HgSr2Ge in Pm-3m, #221 by DFT (PBEsol) => V/N 28.8 Å^3/atom